DFT results

Zr<sub>2</sub>Rh<sub>2</sub>Au (100) surface [P4/mbm], t<sub>film</sub> = 11.0 Å
functional: GGA-PBEsol
remark: doubtful: the cells may differ in a second way, such as a distortion that only some of them made, so their differences needn't come from the stated change
D(E) averaged from about 0.2 eV below to about 0.2 eV above E<sub>F</sub>: 0.598 states/eV per atom

TiWMoAl (110) surface [F-43m], t<sub>film</sub> = 8.8 Å
functional: rev-vdW-DF2
D(E) averaged from about 0.2 eV below to about 0.2 eV above E<sub>F</sub>: 0.749 states/eV per atom

Pt7Ag2 [P-31m], (0001) surface, 13.8 Å film
functional: HSE06
D(E) averaged from about 0.2 eV below to about 0.2 eV above E<sub>F</sub>: 0.716 states/eV per atom

MoPt<sub>3</sub> (100) surface [I4/mmm], t<sub>film</sub> = 7.7 Å
functional: r²SCAN
D(E) averaged from about 0.2 eV below to about 0.2 eV above E<sub>F</sub>: 0.743 states/eV per atom

YScIrNi [F-43m], (110) surface, 4.6 Å film
functional: HISS
D(E) averaged from about 0.2 eV below to about 0.2 eV above E<sub>F</sub>: 0.636 states/eV per atom

InSn [P-6m2], (11-20) surface, 4.9 Å film
functional: GGA-PBEsol
remark: doubtful
D(E) averaged from about 0.2 eV below to about 0.2 eV above E<sub>F</sub>: 0.640 states/eV per atom

Ag<sub>6</sub>Al (001) surface [I4/mmm], t<sub>film</sub> = 13.5 Å
functional: vdW-DF3-opt2
D(E) averaged from about 0.2 eV below to about 0.2 eV above E<sub>F</sub>: 0.231 states/eV per atom

IrRh<sub>3</sub> (110) surface [Pmmm], t<sub>film</sub> = 6.6 Å
functional: r²SCAN
D(E) averaged from about 0.2 eV below to about 0.2 eV above E<sub>F</sub>: 1.428 states/eV per atom

zirconium sulfocarbide MAX phase
functional: LDA
D(E) averaged from about 0.2 eV below to about 0.2 eV above E<sub>F</sub>: 0.221 states/eV per atom

Ti<sub>2</sub>Pd<sub>3</sub> (110) surface [Cmcm], t<sub>film</sub> = 13.3 Å
functional: r²SCAN
D(E) averaged from about 0.2 eV below to about 0.2 eV above E<sub>F</sub>: 0.781 states/eV per atom

Mn3B4 [Immm]
functional: r²SCAN
D(E) averaged from about 0.2 eV below to about 0.2 eV above E<sub>F</sub>: 0.275 states/eV per atom
electron spin polarization in an energy window around E<sub>F</sub>: 7.61 %
max. atomic spin moment m<sub>s</sub>: 2.530 μ_B
observed: ordered moment 0.44 μB (orthorhombic, for Mn, 4.2 K, Mn II site)

ScAlGe [Cmcm]
functional: r2SCAN+rVV10
D(E) averaged from about 0.2 eV below to about 0.2 eV above E<sub>F</sub>: 0.283 states/eV per atom